Relaxed structures from a DFT study of these cases:
- interstitial C in CoTi (Pm-3m)
- a neutral Co vacancy in CoTi (Pm-3m)
- C trapped at a vacancy of Co in CoTi (Pm-3m); C next to 2 Co and 4 Ti
- a neutral Ti vacancy in CoTi (Pm-3m); reconstructed, with one Co atom moved from its own site to a site of Ti
- C trapped at a vacancy of Ti in CoTi (Pm-3m); C next to 2 Co and 4 Ti, one Co atom moved from its own site to a site of Ti
- C migration by the interstitial mechanism in CoTi (Pm-3m)

They can include metastable forms, forms that only their symmetry keeps from distorting, and reference structures, such as a clean host or a free molecule. Many lattices were held, and may come from another functional. Learned potentials proposed many of the starting structures, and made any amorphous part.

A perfect crystal (CoTi), loosely relaxed in PBEsol with the lattice free:
{"group": "Pm-3m", "cell": {"a": 2.93}, "sites": [["Co", "1a", 0, 0, 0], ["Ti", "1b", 0.5, 0.5, 0.5]]}

A perfect crystal (CoTi), loosely relaxed in RPBE with the lattice free:
{"group": "Pm-3m", "cell": {"a": 2.994}, "sites": [["Co", "1a", 0, 0, 0], ["Ti", "1b", 0.5, 0.5, 0.5]]}

A perfect crystal (CoTi), loosely relaxed in r2SCAN+rVV10 with the lattice free:
{"group": "Pm-3m", "cell": {"a": 2.946}, "sites": [["Co", "1a", 0, 0, 0], ["Ti", "1b", 0.5, 0.5, 0.5]]}

A perfect crystal (CoTi), loosely relaxed in r2SCAN with the lattice free:
{"group": "Pm-3m", "cell": {"a": 2.951}, "sites": [["Co", "1a", 0, 0, 0], ["Ti", "1b", 0.5, 0.5, 0.5]]}

A supercell (1 C, 54 Co and 54 Ti atoms), relaxed in r2SCAN:
109
Lattice="8.8517 0 8.8517 0 8.8517 8.8517 -8.8517 0 8.8517" pbc="T T T"
Co -0.108 -0.001 2.96
Co 2.95 0 3.376
Ti -1.484 1.48 4.426
Ti 1.463 1.487 4.431
Co -2.94 0.001 5.899
Co -0.011 0 5.903
Co -2.946 2.955 5.904
Co -0.005 2.955 5.898
Co -0.005 5.896 5.904
Co 2.951 0 5.997
Ti -4.414 1.487 7.371
Ti -1.467 1.48 7.376
Ti 1.471 1.48 7.377
Ti 4.43 1.48 7.377
Ti -1.475 4.426 7.376
Ti 1.471 4.418 7.376
Co -5.902 -0.001 8.427
Co -2.843 0 8.841
Co 0.02 0 8.849
Co 2.95 0 8.847
Co 5.88 0 8.849
Co 8.743 -0.001 8.842
Co 2.95 2.931 8.849
Co 2.95 5.794 8.841
Co -2.943 2.957 8.856
Co -0.004 2.954 8.853
Co -2.947 5.897 8.852
Co -0.007 5.894 8.856
C -5.901 0 10.326
Ti -7.354 1.451 10.326
Ti -4.449 1.452 10.327
Ti -1.478 1.476 10.327
Ti 1.47 1.481 10.327
Ti 4.431 1.481 10.327
Ti 7.379 1.476 10.327
Ti -4.425 4.423 10.327
Ti -1.475 4.426 10.327
Ti 1.474 4.429 10.327
Ti 4.427 4.429 10.327
Ti -1.473 7.375 10.327
Ti 1.498 7.399 10.327
Co -2.843 0 11.812
Co 0.02 0 11.805
Co 2.95 0 11.807
Co 5.881 0 11.805
Co 2.95 2.931 11.804
Co -2.943 2.957 11.798
Co -0.003 2.954 11.801
Co 5.904 2.955 11.801
Co -5.901 3.059 11.812
Co 2.95 5.794 11.812
Co -2.947 5.897 11.801
Co -0.007 5.894 11.798
Ti -4.414 1.488 13.283
Ti -1.467 1.48 13.278
Ti 1.471 1.479 13.277
Ti 4.43 1.48 13.277
Ti -7.381 4.434 13.278
Ti -4.422 4.434 13.278
Ti -1.475 4.426 13.278
Ti 1.471 4.418 13.278
Ti 4.43 4.418 13.277
Ti 7.376 4.426 13.278
Ti -4.422 7.372 13.277
Ti -1.484 7.372 13.278
Ti 1.463 7.364 13.283
Ti 4.438 7.364 13.284
Co 2.951 -0.001 14.656
Co -2.946 2.955 14.75
Co 2.95 2.961 14.749
Co -0.004 5.896 14.75
Co -2.94 0 14.755
Co -0.011 0.001 14.75
Co -5.901 2.961 14.756
Co -0.005 2.955 14.756
Co -5.901 5.89 14.751
Co -2.946 5.896 14.755
Co 2.95 5.89 14.755
Co 5.906 5.896 14.75
Ti -1.483 1.48 16.228
Ti 1.464 1.487 16.222
Ti -4.421 4.418 16.228
Ti -1.475 4.426 16.227
Ti 1.471 4.434 16.228
Ti 4.43 4.434 16.227
Ti -7.389 7.364 16.222
Ti -4.413 7.364 16.222
Ti -1.467 7.372 16.227
Ti 1.471 7.372 16.229
Ti 4.43 7.372 16.229
Ti 7.368 7.372 16.228
Co -2.947 2.954 17.704
Co -0.007 2.957 17.707
Co 2.951 3.059 17.693
Co -2.943 5.894 17.708
Co -0.004 5.898 17.704
Co 2.95 5.921 17.701
Ti -1.475 4.426 19.178
Ti 1.474 4.423 19.178
Ti -4.449 7.4 19.179
Ti -1.478 7.376 19.178
Ti 1.47 7.371 19.179
Ti 4.431 7.371 19.178
Co -0.007 2.957 20.649
Co -2.943 5.894 20.65
Co -0.004 5.897 20.653
Co 2.95 5.921 20.656
Ti -1.467 7.372 22.129
Ti 1.471 7.372 22.128

A supercell (53 Co and 54 Ti atoms), relaxed in r2SCAN:
107
Lattice="8.8517 0 8.8517 0 8.8517 8.8517 -8.8517 0 8.8517" pbc="T T T"
Co -2.943 0.001 2.944
Co 2.943 0 2.944
Co 0 2.944 2.945
Co -0.001 0.002 3.05
Ti -1.48 1.481 4.416
Ti 1.48 1.481 4.415
Co -5.908 0.001 5.908
Co -2.951 0.001 5.901
Co -0.001 0.001 5.921
Co 2.95 0.001 5.901
Co 0.001 2.951 5.902
Ti -4.437 1.481 7.372
Ti -1.483 1.484 7.37
Ti 1.484 1.484 7.369
Ti 4.437 1.48 7.372
Ti -1.479 4.438 7.372
Ti 1.48 4.438 7.372
Co -5.809 0.001 8.852
Co -2.935 0.001 8.852
Co 0 0.001 8.852
Co 2.936 0.001 8.852
Co 5.81 0.001 8.852
Co -5.906 2.945 8.852
Co 0 2.936 8.852
Co 5.907 2.945 8.852
Co -2.952 2.953 8.852
Co 2.952 2.953 8.852
Co 0.001 5.809 8.852
Ti -7.423 1.429 10.279
Ti 7.422 1.429 10.28
Ti -4.437 1.48 10.332
Ti -1.483 1.484 10.335
Ti 1.484 1.484 10.335
Ti 4.438 1.48 10.332
Ti -4.426 4.427 10.328
Ti -1.479 4.438 10.332
Ti 1.48 4.438 10.332
Ti 4.426 4.427 10.328
Ti -1.429 7.422 10.279
Ti 1.429 7.423 10.28
Co -2.95 0.001 11.803
Co 0.001 0 11.784
Co 2.952 0.001 11.803
Co -5.932 2.92 11.772
Co 5.932 2.921 11.772
Co -2.962 2.964 11.815
Co 0.001 2.951 11.803
Co 2.964 2.965 11.815
Co -5.887 5.889 11.815
Co -2.92 5.933 11.771
Co 0 5.91 11.796
Co 2.92 5.932 11.772
Co 5.889 5.889 11.816
Ti -4.426 1.477 13.278
Ti -1.479 1.48 13.289
Ti 1.481 1.481 13.289
Ti 4.426 1.477 13.278
Ti -7.375 4.426 13.278
Ti -4.426 4.426 13.277
Ti -1.476 4.427 13.277
Ti 1.476 4.427 13.277
Ti 4.426 4.427 13.278
Ti 7.376 4.427 13.278
Ti -4.425 7.376 13.278
Ti -1.48 7.373 13.267
Ti 1.479 7.373 13.266
Ti 4.426 7.377 13.278
Co 0.002 0.002 14.655
Co -5.887 2.965 14.741
Co 5.888 2.965 14.741
Co -2.963 5.889 14.74
Co 2.963 5.889 14.74
Co -2.943 0.001 14.759
Co -2.921 2.921 14.783
Co 0 2.944 14.758
Co 2.921 2.922 14.783
Co -5.931 5.932 14.784
Co 0 5.901 14.753
Co 5.931 5.933 14.784
Ti -4.425 4.427 16.227
Ti -1.479 4.415 16.223
Ti 1.48 4.415 16.223
Ti 4.426 4.427 16.227
Ti -4.437 7.373 16.224
Ti -1.484 7.369 16.221
Ti 1.483 7.369 16.221
Ti 4.437 7.373 16.223
Ti -1.429 1.43 16.275
Ti 1.429 1.431 16.274
Ti -7.422 7.424 16.277
Ti 7.422 7.423 16.276
Co 0 3.044 17.703
Co -5.906 5.909 17.704
Co -2.952 5.9 17.704
Co 0 5.917 17.704
Co 2.952 5.9 17.703
Co 5.907 5.909 17.703
Ti -1.479 4.415 19.183
Ti 1.48 4.415 19.184
Ti -4.437 7.373 19.184
Ti -1.483 7.369 19.187
Ti 1.484 7.369 19.186
Ti 4.437 7.373 19.183
Co 0 5.901 20.654
Ti -1.479 7.373 22.141
Ti 1.481 7.372 22.14
Co 0 5.91 23.611

A supercell (1 C, 53 Co and 54 Ti atoms), relaxed in r2SCAN:
108
Lattice="8.8517 0 8.8517 0 8.8517 8.8517 -8.8517 0 8.8517" pbc="T T T"
Co -2.932 -0.001 2.941
Co -0.003 -0.001 3.034
Co 2.955 -0.001 3.038
Ti -1.475 1.479 4.416
Ti 1.476 1.48 4.425
Co -2.866 0 5.892
Co 0.009 -0.001 5.913
Co 2.957 0 5.896
Co 5.901 0 5.9
Co -0.013 2.939 5.909
Co -0.012 5.875 5.897
C -5.944 -0.001 7.383
Ti -4.484 1.457 7.374
Ti -1.505 1.474 7.376
Ti 1.475 1.478 7.375
Ti 4.454 1.48 7.375
Ti -1.479 4.429 7.373
Ti 1.479 4.417 7.37
Co 5.843 0 8.844
Co -2.953 2.955 8.849
Co 0.002 5.805 8.848
Co 0.006 -0.001 8.856
Co 2.951 -0.001 8.857
Co -0.011 2.932 8.852
Co 2.953 2.925 8.854
Co 2.954 5.793 8.861
Co -2.929 5.909 8.85
Co -5.882 -0.001 9.265
Ti 7.424 1.431 10.279
Ti -7.423 1.461 10.306
Ti -4.428 1.501 10.346
Ti -1.481 1.485 10.334
Ti 1.479 1.48 10.331
Ti 4.449 1.476 10.326
Ti -4.418 4.443 10.329
Ti -1.479 4.438 10.331
Ti 1.476 4.416 10.331
Ti 4.433 4.407 10.329
Ti -1.427 7.419 10.278
Ti 1.429 7.389 10.307
Co -2.944 0 11.806
Co -0.019 0 11.791
Co -5.926 2.943 11.789
Co 5.935 2.92 11.775
Co 8.848 2.947 11.798
Co -2.955 2.969 11.813
Co -0.01 2.954 11.799
Co 2.961 2.966 11.806
Co -5.89 5.883 11.806
Co -2.916 5.93 11.774
Co -0.005 5.903 11.798
Co 2.926 5.907 11.789
Co 5.896 5.88 11.813
Ti -4.418 1.48 13.286
Ti -1.487 1.487 13.287
Ti 1.465 1.498 13.274
Ti 4.434 1.485 13.268
Ti -7.383 4.41 13.275
Ti -4.419 4.417 13.277
Ti -1.48 4.433 13.276
Ti 1.469 4.44 13.276
Ti 4.432 4.433 13.277
Ti 7.372 4.417 13.276
Ti -4.416 7.364 13.267
Ti -1.475 7.371 13.268
Ti 1.476 7.37 13.277
Ti 4.434 7.371 13.285
Co -5.888 2.931 14.744
Co -0.012 2.975 14.748
Co 2.964 5.921 14.745
Co -2.917 2.928 14.783
Co 5.891 2.959 14.753
Co 2.938 3.06 14.755
Co -5.914 5.794 14.753
Co -2.96 5.89 14.754
Co -0.013 5.911 14.76
Co 5.935 5.922 14.782
Ti 1.461 1.453 16.245
Ti -4.421 4.42 16.229
Ti -1.48 4.42 16.225
Ti 1.479 4.435 16.222
Ti 4.431 4.43 16.229
Ti -7.392 7.399 16.248
Ti -4.483 7.393 16.225
Ti -1.505 7.376 16.227
Ti 1.475 7.372 16.226
Ti 4.454 7.371 16.227
Ti -1.407 1.433 16.269
Ti 7.444 7.417 16.269
Co -2.929 2.941 17.702
Co 0.002 3.044 17.7
Co 2.953 3.058 17.712
Co -2.953 5.894 17.7
Co -0.012 5.918 17.704
Co 2.953 5.925 17.706
Co -2.89 8.851 17.738
Ti -1.48 4.412 19.183
Ti 1.475 4.434 19.182
Ti -4.427 7.349 19.198
Ti -1.481 7.365 19.186
Ti 1.478 7.37 19.182
Ti 4.449 7.374 19.177
Co -0.011 5.896 20.65
Co 2.947 8.849 20.563
Ti -1.488 7.363 22.139
Ti 1.464 7.352 22.125
Co 2.935 8.85 23.188
Co -0.082 8.851 23.517

A supercell (1 C, 53 Co and 54 Ti atoms), relaxed in r2SCAN:
108
Lattice="8.8517 0 8.8517 0 8.8517 8.8517 -8.8517 0 8.8517" pbc="T T T"
Ti -1.477 1.481 4.426
Ti 1.47 1.48 4.394
Co 2.896 0.025 5.846
Co -2.948 0.002 5.904
Co -0.004 0.003 5.909
Co -2.966 2.923 5.896
Co 0.029 2.947 5.88
Co 2.994 2.992 6.039
Ti -4.455 1.475 7.372
Ti -1.47 1.483 7.375
Ti 1.51 1.474 7.369
Ti 4.474 1.466 7.364
Ti -1.484 4.409 7.37
Ti 1.476 4.428 7.353
Co -2.957 0.002 8.847
Co 0.013 2.923 8.842
Co -0.018 5.798 8.823
Co -2.977 2.924 8.86
Co 2.96 2.972 8.881
Co -2.995 5.774 8.883
Ti -7.513 1.355 10.194
Ti -4.469 1.479 10.314
Ti -1.484 1.488 10.333
Ti 1.472 1.481 10.328
Ti 4.417 1.497 10.342
Ti 7.366 1.466 10.297
Ti -1.484 4.424 10.321
Ti 1.472 4.434 10.32
Ti 4.423 4.454 10.326
Ti -1.437 7.393 10.281
Ti 1.423 7.374 10.27
Ti -4.494 4.332 10.422
Co -6.194 2.692 11.531
Co -2.991 0.028 11.701
Co 2.95 0.04 11.814
Co 5.899 2.947 11.79
Co 8.767 2.917 11.756
Co -2.755 3.018 11.836
Co 0.056 2.971 11.81
Co 2.951 2.968 11.812
Co -2.917 5.909 11.792
Co 0 5.918 11.791
Co 2.913 5.917 11.771
Co 5.891 5.887 11.822
Co 2.889 8.773 11.752
Co -2.95 8.837 11.883
Co -0.02 8.834 11.874
Ti -4.501 1.596 13.172
Ti -7.291 4.354 13.206
Ti -4.448 4.418 13.248
Ti -1.469 1.499 13.271
Ti 1.479 1.481 13.277
Ti 4.421 1.476 13.289
Ti 1.48 4.446 13.282
Ti 4.428 4.428 13.292
Ti 7.405 4.411 13.275
Ti -1.456 4.457 13.286
Ti -4.427 7.374 13.291
Ti -1.473 7.372 13.279
Ti 1.476 7.376 13.271
Ti 4.409 7.39 13.262
Co -3.018 0.081 14.321
Co -2.94 3.039 14.743
Co -8.832 5.853 14.715
Co -2.974 5.913 14.726
Co 2.909 2.929 14.757
Co -0.002 2.99 14.756
Co 5.92 5.755 14.775
Co -5.931 5.916 14.775
Co 0.021 5.933 14.781
Co 2.971 5.893 14.758
Co -5.9 8.838 14.752
Ti -1.464 1.436 16.242
Ti 1.398 1.43 16.217
Ti -4.421 4.443 16.226
Ti -1.483 4.442 16.219
Ti 1.474 4.43 16.224
Ti -4.452 7.369 16.223
Ti -1.466 7.38 16.232
Ti 1.522 7.387 16.229
Ti 4.485 7.378 16.219
Ti 7.366 7.39 16.217
C 5.929 8.849 16.219
Ti 4.41 4.406 16.262
Ti -7.466 7.411 16.259
Co 2.878 2.9 17.621
Co -0.027 3.048 17.679
Co -2.95 3.067 17.703
Co -5.926 5.914 17.689
Co -2.938 5.94 17.703
Co 0.013 5.924 17.71
Co 2.957 5.867 17.711
Co -5.852 8.83 17.672
Co -0.009 8.847 17.705
Co 2.889 8.847 17.746
Co 5.855 8.843 18.101
Ti -1.48 4.445 19.181
Ti 1.472 4.404 19.18
Ti 4.427 7.326 19.195
Ti -4.446 7.378 19.174
Ti -1.485 7.381 19.198
Ti 1.48 7.366 19.189
Co 0.01 8.835 20.636
Co -0.001 5.885 20.666
Co 2.976 6.046 20.701
Ti 1.472 7.348 22.136
Ti -1.504 7.372 22.146
Co 0.083 8.833 23.505

A supercell (1 C, 53 Co and 54 Ti atoms), relaxed in r2SCAN:
108
Lattice="8.8517 0 8.8517 0 8.8517 8.8517 -8.8517 0 8.8517" pbc="T T T"
Co 2.946 0.001 2.949
Co -2.96 0 3.037
Co 0.045 0.001 3.076
Ti -1.474 1.478 4.416
Ti 1.483 1.482 4.424
Co -2.954 0.001 5.915
Co -0.002 0.001 5.925
Co 2.951 0.001 5.898
Co -0.001 2.949 5.903
Ti -4.441 1.476 7.376
Ti -1.486 1.484 7.369
Ti 1.479 1.483 7.369
Ti 4.436 1.486 7.365
Ti -1.474 4.437 7.374
Ti 1.483 4.427 7.369
Co -5.866 0.001 8.852
Co -2.944 0 8.852
Co 0.009 0 8.852
Co 2.86 0 8.852
Co 5.51 0 8.852
C 7.445 0.002 8.852
Co -2.956 2.941 8.852
Co -0.002 2.932 8.852
Co 2.952 2.954 8.852
Co -2.962 5.822 8.851
Co 0.046 5.783 8.851
Co 2.946 5.901 8.852
Ti -7.409 1.45 10.3
Ti 7.414 1.434 10.285
Ti -4.441 1.476 10.328
Ti -1.486 1.484 10.334
Ti 1.479 1.483 10.335
Ti 4.436 1.486 10.338
Ti -4.426 4.415 10.332
Ti -1.474 4.437 10.329
Ti 1.482 4.427 10.334
Ti 4.425 4.438 10.332
Ti -1.437 7.418 10.284
Ti 1.442 7.404 10.3
Co -2.953 0.001 11.789
Co -0.002 0 11.779
Co 2.951 0.001 11.805
Co -5.93 2.925 11.775
Co -0.001 2.949 11.801
Co -8.842 2.957 11.808
Co -2.953 2.959 11.811
Co 2.964 2.96 11.811
Co 5.915 2.952 11.8
Co -5.888 5.892 11.811
Co -2.936 5.9 11.801
Co 0.009 5.896 11.808
Co 2.921 5.928 11.774
Co 5.898 5.894 11.812
Ti -4.426 1.48 13.266
Ti -1.474 1.478 13.288
Ti 1.483 1.482 13.279
Ti 4.425 1.48 13.289
Ti -7.368 4.426 13.278
Ti -4.426 4.426 13.278
Ti -1.47 4.426 13.278
Ti 1.484 4.426 13.277
Ti 4.425 4.426 13.277
Ti 7.382 4.426 13.277
Ti -4.426 7.373 13.29
Ti -1.474 7.375 13.268
Ti 1.483 7.37 13.276
Ti 4.425 7.373 13.265
Co 0.045 0 14.628
Co -2.96 0 14.668
Co -5.887 2.96 14.744
Co 0.009 2.957 14.747
Co 5.898 2.959 14.744
Co -8.843 5.895 14.747
Co -2.953 5.893 14.744
Co 2.964 5.892 14.744
Co 2.946 0.001 14.754
Co 2.922 2.925 14.78
Co -2.937 2.952 14.755
Co -5.93 5.928 14.781
Co -0.001 5.903 14.754
Co 5.915 5.9 14.754
Ti -4.426 4.438 16.224
Ti -1.474 4.416 16.226
Ti 1.483 4.425 16.221
Ti 4.425 4.415 16.223
Ti -4.441 7.376 16.228
Ti -1.486 7.368 16.221
Ti 1.479 7.369 16.221
Ti 4.436 7.366 16.216
Ti -1.438 1.434 16.27
Ti 1.443 1.45 16.255
Ti -7.409 7.403 16.255
Ti 7.414 7.419 16.271
Co -2.962 3.034 17.704
Co 2.947 2.952 17.704
Co 0.047 3.069 17.703
Co -2.956 5.912 17.704
Co -0.001 5.92 17.703
Co 2.953 5.898 17.703
Ti -1.474 4.416 19.181
Ti 1.483 4.425 19.186
Ti -4.441 7.376 19.179
Ti -1.486 7.368 19.186
Ti 1.479 7.369 19.186
Ti 4.436 7.366 19.191
Co -0.001 5.903 20.653
Ti -1.474 7.375 22.139
Ti 1.483 7.37 22.131

A supercell (54 Co and 53 Ti atoms), relaxed in r2SCAN:
107
Lattice="8.8517 0 8.8517 0 8.8517 8.8517 -8.8517 0 8.8517" pbc="T T T"
Co -2.93 0.025 2.976
Co 1.408 1.409 4.358
Ti -1.159 1.474 4.426
Co -2.92 2.943 5.892
Co -0.099 3.098 6.046
Ti 1.501 1.503 6.981
Ti -4.412 1.474 7.391
Ti -1.442 1.466 7.373
Ti 4.406 1.467 7.357
Ti 1.464 4.409 7.359
Ti -1.502 4.463 7.414
Co 2.936 0.029 8.848
Co 5.887 0.028 8.837
Co 0.027 2.939 8.85
Co 5.859 2.876 8.809
Co 0.025 5.891 8.839
Co 2.874 5.863 8.81
Co -8.829 0.026 8.87
Co 0.029 0.031 8.858
Co -2.903 0.183 8.9
Co -5.913 2.941 8.878
Co 2.918 2.921 8.876
Co -2.945 2.987 8.859
Co -2.951 5.903 8.855
Ti -1.458 1.496 10.346
Ti 1.477 1.479 10.258
Ti 4.431 1.482 10.338
Ti 7.382 1.513 10.335
Ti 1.479 4.434 10.339
Ti 4.412 4.415 10.305
Ti -4.392 4.462 10.301
Ti -1.502 7.353 10.3
Ti 1.51 7.386 10.336
Ti -4.43 1.466 10.36
Ti -1.45 4.419 10.353
Ti -7.38 1.473 10.644
Co -0.159 8.7 11.642
Co -5.76 3.094 11.706
Co -2.949 0.03 11.833
Co 0.003 0.005 11.807
Co 2.958 0.029 11.829
Co -2.957 2.939 11.829
Co 0.026 2.96 11.829
Co 2.951 2.953 11.815
Co 5.91 2.965 11.802
Co -5.915 5.898 11.829
Co -2.964 5.89 11.824
Co 0.022 5.927 11.827
Co 2.963 5.912 11.802
Co 5.947 5.948 11.98
Ti -4.813 1.502 13.304
Ti -1.548 1.478 13.278
Ti 1.486 1.488 13.289
Ti 4.522 1.486 13.288
Ti -7.351 4.04 13.306
Ti -4.446 4.408 13.267
Ti -1.465 4.433 13.28
Ti 4.439 4.441 13.276
Ti 7.41 4.421 13.267
Ti 1.484 4.524 13.287
Ti -4.422 7.39 13.281
Ti -1.468 7.388 13.312
Ti 4.421 7.411 13.267
Ti 1.47 7.695 13.275
Co -2.955 0.026 14.738
Co -2.935 2.92 14.72
Co -8.827 5.899 14.739
Co -5.935 5.92 14.72
Co -2.992 5.863 14.676
Co 2.94 5.934 14.743
Co 0.025 0.028 14.758
Co 2.951 0.013 14.754
Co 2.948 2.95 14.75
Co 0.01 2.953 14.754
Co -0.004 5.911 14.764
Co 5.909 5.91 14.788
Co -2.943 8.851 14.765
Co -0.17 8.684 14.931
Co 3.094 8.757 14.895
Ti -4.553 4.303 16.101
Ti -1.466 1.481 16.232
Ti -1.499 4.413 16.214
Ti 1.471 4.443 16.242
Ti 4.411 4.414 16.215
Ti -7.374 7.389 16.233
Ti -4.441 7.356 16.214
Ti 1.464 7.412 16.224
Ti 7.401 7.403 16.22
Ti 1.484 1.486 16.32
Ti 4.46 7.352 16.265
Ti -1.578 7.276 16.383
Co -3.237 5.617 17.415
Co -0.003 2.964 17.709
Co 2.985 5.909 17.71
Co -5.891 8.851 17.71
Co 0.181 5.951 17.751
Ti -1.576 4.577 19.076
Ti -4.276 7.278 19.076
Ti 1.464 4.424 19.211
Ti -1.461 7.391 19.194
Ti 1.495 7.396 19.198
Ti 4.416 7.404 19.205
Co -0.165 3.122 20.484
Co -5.729 8.688 20.486
Co 0.029 5.903 20.685
Ti 1.476 7.307 22.13
Ti -1.458 7.395 22.149

A supercell (54 Co and 53 Ti atoms), relaxed in r2SCAN:
107
Lattice="8.8517 0 8.8517 0 8.8517 8.8517 -8.8517 0 8.8517" pbc="T T T"
Ti -1.105 1.523 4.403
Co 1.544 1.402 4.487
Co -2.952 0.034 5.872
Co -0.157 3.109 6.006
Ti 1.466 1.477 7.04
Ti -1.473 1.466 7.338
Ti 1.488 4.419 7.333
Ti -4.447 1.499 7.362
Ti 4.426 1.516 7.37
Ti -1.516 4.468 7.409
Co -5.924 0.026 8.847
Co -0.012 0 8.828
Co 2.924 0.035 8.833
Co -2.995 0.188 8.802
Co 0.009 2.945 8.825
Co -2.96 2.99 8.846
Co 2.95 2.968 8.814
Co -0.034 5.911 8.844
Co 2.77 5.94 8.801
Co -8.828 0.031 8.88
Co 5.921 0.023 8.871
Co -5.929 2.931 8.892
Co 5.952 2.874 8.899
Ti 1.466 1.49 10.224
Ti -4.455 1.466 10.337
Ti -1.487 1.474 10.309
Ti 4.416 1.483 10.319
Ti -1.461 4.415 10.344
Ti 1.479 4.442 10.308
Ti 4.45 4.412 10.331
Ti -4.402 4.456 10.303
Ti -1.503 7.354 10.298
Ti 1.49 7.411 10.338
Ti 7.402 1.467 10.355
Ti -7.391 1.491 10.751
Co -5.801 3.106 11.731
Co -0.157 8.756 11.705
Co 0.004 0.015 11.794
Co 2.923 0.034 11.793
Co 5.901 0.031 11.818
Co -2.973 2.938 11.82
Co 5.879 2.923 11.834
Co 0.005 2.952 11.805
Co 2.939 2.955 11.791
Co -2.956 5.912 11.764
Co 0.016 5.932 11.817
Co 2.962 5.904 11.788
Co 5.939 5.866 11.874
Ti 4.423 7.385 13.246
Ti -4.713 1.45 13.271
Ti -1.559 1.484 13.27
Ti 1.468 1.491 13.265
Ti 4.492 1.483 13.277
Ti -7.432 4.06 13.251
Ti -4.441 4.438 13.291
Ti -1.481 4.44 13.285
Ti 4.41 4.434 13.274
Ti 7.381 4.42 13.292
Ti 1.471 4.524 13.269
Ti -4.448 7.403 13.26
Ti -1.48 7.402 13.29
Ti 1.497 7.691 13.276
Co -3 5.956 14.569
Co -2.966 0.021 14.735
Co -0.003 0.032 14.727
Co 5.895 2.944 14.731
Co 0.007 2.953 14.744
Co 2.924 2.963 14.724
Co -5.934 5.895 14.722
Co 2.931 5.939 14.73
Co 5.907 5.895 14.739
Co 2.948 0.006 14.753
Co -2.949 2.958 14.754
Co -0.004 5.907 14.757
Co -5.727 3.094 14.854
Co -0.167 8.678 14.887
Co 3.11 8.722 14.93
Ti -1.471 1.479 16.224
Ti 1.478 4.431 16.224
Ti 4.395 4.42 16.21
Ti -7.395 7.397 16.214
Ti -4.438 7.388 16.213
Ti 1.44 7.389 16.218
Ti 7.388 7.407 16.209
Ti 1.478 1.48 16.306
Ti -1.455 4.411 16.252
Ti -4.323 4.569 16.318
Ti -1.622 7.277 16.326
Ti 4.45 7.357 16.259
Co 0.039 2.918 17.688
Co 2.933 5.886 17.724
Co 5.891 5.909 17.71
Co 0.084 5.855 17.751
Co -2.661 5.617 17.982
Ti -4.316 7.273 19.02
Ti 1.49 4.402 19.209
Ti -1.454 7.355 19.187
Ti 1.475 7.389 19.171
Ti 4.402 7.404 19.189
Ti -1.346 4.303 19.31
Co -5.713 8.671 20.46
Co -2.943 8.842 20.641
Co 0.034 5.924 20.688
Co 2.924 5.901 20.673
Ti 1.473 7.313 22.13
Ti -1.477 7.392 22.128
Co 0.012 5.908 23.582

A supercell (1 C, 54 Co and 53 Ti atoms), relaxed in r2SCAN:
108
Lattice="8.8517 0 8.8517 0 8.8517 8.8517 -8.8517 0 8.8517" pbc="T T T"
Ti -0.71 1.475 4.427
C 1.475 1.475 4.427
Co -0.281 3.231 6.183
Ti 1.474 1.476 6.617
Ti -1.442 1.476 7.342
Ti 4.391 1.475 7.342
Ti 1.475 4.392 7.342
Ti -4.43 1.476 7.37
Ti -1.546 4.496 7.446
Co -2.951 0.04 8.852
Co 5.901 0.04 8.853
Co -2.951 2.912 8.852
Co 5.901 2.911 8.852
Co -0.02 2.97 8.886
Co 2.97 2.97 8.886
Co -2.951 5.901 8.852
Co 0.039 5.901 8.852
Co 2.911 5.901 8.852
Ti 1.475 1.476 10.165
Ti -1.472 1.476 10.334
Ti 4.422 1.476 10.334
Ti 1.475 4.422 10.334
Ti -4.356 4.496 10.259
Ti -1.545 7.307 10.258
Ti -4.46 1.476 10.363
Ti 7.41 1.476 10.363
Ti -1.452 4.402 10.351
Ti 4.402 4.403 10.351
Ti 1.475 7.41 10.362
Ti -7.377 1.476 11.088
Co -5.623 3.23 11.521
Co -0.28 8.573 11.52
Co 0.016 0.016 11.819
Co 2.934 0.016 11.819
Co 0.016 2.935 11.818
Co 2.934 2.935 11.818
Co -2.918 2.971 11.784
Co 5.868 2.971 11.784
Co -2.95 5.901 11.845
Co -0.021 5.869 11.784
Co 2.97 5.869 11.784
Co 5.9 5.902 11.845
Ti -5.192 1.475 13.278
Ti -1.639 1.476 13.278
Ti 1.475 1.476 13.278
Ti 4.589 1.476 13.278
Ti -7.377 3.659 13.278
Ti -4.462 4.39 13.278
Ti -1.47 4.421 13.278
Ti 4.42 4.421 13.278
Ti 7.411 4.391 13.278
Ti 1.475 4.59 13.278
Ti -4.431 7.381 13.278
Ti -1.439 7.413 13.278
Ti 4.388 7.413 13.278
Ti 1.474 8.142 13.278
Co 0.016 0.016 14.738
Co 2.934 0.016 14.738
Co 0.016 2.935 14.738
Co 2.934 2.935 14.738
Co -2.95 5.901 14.712
Co 5.9 5.902 14.711
Co -2.918 2.971 14.772
Co 5.868 2.971 14.772
Co -5.881 5.934 14.772
Co -0.021 5.869 14.772
Co 2.97 5.869 14.772
Co 8.831 5.934 14.772
Co -2.983 8.832 14.772
Co 5.933 8.832 14.772
Co -5.621 3.23 15.035
Co -0.279 8.572 15.036
Co 3.229 8.572 15.036
Ti -1.472 1.476 16.222
Ti -1.452 4.402 16.206
Ti 1.475 4.422 16.222
Ti 4.402 4.403 16.205
Ti -7.377 7.38 16.222
Ti -4.45 7.4 16.205
Ti 1.475 7.41 16.194
Ti 7.399 7.4 16.205
Ti -4.356 4.496 16.298
Ti -1.545 7.307 16.298
Ti 4.495 7.307 16.298
Ti 1.475 1.476 16.392
Co -0.02 2.97 17.671
Co 2.969 2.97 17.67
Co -2.951 5.902 17.704
Co 0.039 5.901 17.704
Co 2.911 5.901 17.704
Co -5.882 8.832 17.669
Co -0.02 8.833 17.738
Co 2.97 8.832 17.739
Co 8.832 8.832 17.67
Ti -1.546 4.496 19.11
Ti -4.357 7.307 19.11
Ti 1.475 4.392 19.215
Ti -1.452 7.4 19.203
Ti 1.475 7.38 19.186
Ti 4.402 7.4 19.203
Co -0.28 3.231 20.374
Co -5.623 8.573 20.372
Co -0.021 5.934 20.636
Co 2.971 5.934 20.636
Co -2.919 8.832 20.636
Co 5.868 8.832 20.636
Ti 1.475 7.213 22.13
Ti -1.471 7.382 22.13
